Computed values

Rb3TaO8 in I-42m by PBE0@PBE -> theoretical lowest direct bandgap 6.544 eV
rubidium sodium zinc oxide RbNaZnO₂ in C2/c by optB88-vdW -> electron effective mass m* 0.32 mₑ